2H-AlN, defect pair of a Be-on-Al substitution and a Ti-on-Al substitution, charge -1, spin 1/2, about Cs symmetry, nucleus: Al with 4 N at 1.88 to 1.90 Å, 2.94 Å from the atom with the most spin, mean of 2 alike | PBEsol on HSE06 geometries (remark: the sign means little, as η is near 1) | quadrupole coupling constant C$_Q$(²⁷Al) -2.49 MHz